## TiMg2SiN4 (Pmn21, orthorhombic)
r2SCAN results
theoretical energy gap: 3.10 eV

## Zn2Mg4Y (P42/mnm, tetragonal)
r2SCAN results
imaginary part of the interband dielectric function at 3 eV: 11
imaginary part of the interband dielectric function at 5 eV: 3.6

## GaRh2Sr2 (Immm, orthorhombic)
r2SCAN results
Rh–Ga nearest-neighbor distance: 2.50 angstrom
Sr–Rh nearest-neighbor distance: 3.14 angstrom

## MgBa3Sb2O9 (P-3m1, trigonal)
HSE06 results
theoretical lowest direct bandgap: 2.54 eV
theoretical band gap in the presence of spin-orbit coupling: 2.43 eV
theoretical minimum direct band gap with spin-orbit coupling: 2.50 eV

## Zn13Yb (Fm-3c, cubic)
r2SCAN results
average Bader volume of Yb: 18.6 Å3
average Bader volume of Zn: 15.1 Å3

## Pb3FeLa5 (P63/mcm, hexagonal)
r2SCAN results
μ_Fe: 2.50 μ_B
μ_Pb: 0.09 μ_B

## BaZn2In9 (P6/mmm)
r2SCAN results
unscreened free-electron (Drude) plasma energy: 5.63 eV
lowest plasmon energy ħω_pl: 10.58 eV
localized surface plasmon resonance quality factor −ε_1/ε_2 at 633 nm: 1.1
total solar absorptance of an opaque surface: 20 %
visible light transmission (VLT) through a 10 nm film: 13 %
hyperbolic bandwidth: 0.00 eV

## La2Ge2Bi (P4/mbm, tetragonal)
r2SCAN+rVV10 results
imaginary part of the interband dielectric function at 0.5 eV: 50
imaginary part of the interband dielectric function at 0.75 eV: 46
imaginary part of the interband dielectric function at 1 eV: 31
imaginary part of the interband dielectric function at 1.25 eV: 30
imaginary part of the interband dielectric function at 1.5 eV: 23
imaginary part of the interband dielectric function at 2 eV: 24

## Al7GaN8 (Cm, monoclinic)
r2SCAN results
m_e*: 0.31 m0

## Ni2Ca2P (C2/c, monoclinic)
r2SCAN results
imaginary part of the interband dielectric function at 0.5 eV: 38
imaginary part of the interband dielectric function at 0.75 eV: 35
imaginary part of the interband dielectric function at 1 eV: 17
imaginary part of the interband dielectric function at 1.25 eV: 18
imaginary part of the interband dielectric function at 1.5 eV: 15
imaginary part of the interband dielectric function at 2 eV: 15

## Eu5O10Se2Cl3 (C2/m, monoclinic)
r2SCAN results
μ_0M_s: 1.03 T

## Sr6AlMo3O14 (C2)
r2SCAN+U results
principal EFG component V_zz at the Al site: -1.08 ×10²¹ V/m²
Al-site field-gradient asymmetry parameter: 0.90
magnitude of the Al quadrupole coupling constant: 3.84 MHz
frequency of the uppermost Al NQR line: 1.03 MHz

## Al20Cr2Gd (Fd-3m, cubic)
r2SCAN results
Gd 5d partial density of states at the Fermi level per eV per Gd atom: 0.53
Gd 4f partial density of states at the Fermi level per eV per Gd atom: 0.14
Cr 3d partial density of states at the Fermi level per eV per Cr atom: 0.90
Al 3p partial density of states at the Fermi level per eV per Al atom: 0.22

## Au6Cu6Y (Immm, orthorhombic)
r2SCAN results
Y 4d partial density of states at the Fermi level per eV per Y atom: 0.58
Cu 3d partial density of states at the Fermi level per eV per Cu atom: 0.12
Au 5d partial density of states at the Fermi level per eV per Au atom: 0.076

## Ag2PF6 (C2/c, monoclinic)
r2SCAN results
C46: 1.5 GPa

## C12H14Cl2O4 (C2/c)
r2SCAN+rVV10 results
E_above_hull: 267 meV atom⁻¹
energy of cohesion: 4.63 eV per atom
theoretical density: 1.51 g/cm^3

## Re3U5C8 (P4/mbm, tetragonal)
r2SCAN results
resistivity–mean free path product along the worst axis: 37.6 ×10⁻¹⁶ Ω m²
degree of spin polarization of the current: 23 %

## ZnRu4Zr3 (P4/mmm, tetragonal)
r2SCAN results
ratio of absorption cross-section to particle volume for a small sphere suspended in water at wavelengths of 400 to 700 nm: 9.8 μm²/μm³
ratio of absorption cross-section to particle volume for a small sphere suspended in water at wavelengths of 700 to 1350 nm: 5.5 μm²/μm³

## Ni2CaK3F9 (P-3m1, trigonal)
r2SCAN+U results
volume: 14.2 Å³/atom

## CdTl2I2F2 (I4/mmm, tetragonal)
r2SCAN+rVV10 results
iodine 5p occupation number per atom: 5.3
VBM-referenced center of mass of the occupied I 5p partial DOS: -1.55 eV
fluorine 2p occupation number per atom: 5.7
VBM-referenced center of mass of the occupied F 2p partial DOS: -3.78 eV

## Na2SbAsTe4 (P2/m, monoclinic)
r2SCAN+rVV10 results
average net Bader charge per Na atom: 0.84 e
average net Bader charge per Sb atom: 0.72 e
average net Bader charge per As atom: 0.35 e
average net Bader charge per Te atom: -0.69 e

## C3H2F3N (P212121, orthorhombic)
r2SCAN+rVV10 shifted to the HSE06 gap results
refractive index along the a axis at 589 nm: 1.44
refractive index along the b axis at 589 nm: 1.45
refractive index along the c axis at 589 nm: 1.59

## ZnCuNiMg (F-43m, cubic)
r2SCAN results
Mg–Cu nearest-neighbor distance: 2.56 angstrom
Mg–Ni nearest-neighbor distance: 2.56 angstrom
Ni–Zn nearest-neighbor distance: 2.56 angstrom

## C6H10O5 (P21, monoclinic)
r2SCAN+rVV10 results
H–O nearest-neighbor distance: 0.98 angstrom
C–H nearest-neighbor distance: 1.09 angstrom
C–O nearest-neighbor distance: 1.20 angstrom